Computed values

Task: estimate the DFT (r2SCAN) result for VMoO2 (R-3m).
Answer: bulk modulus B 184 GPa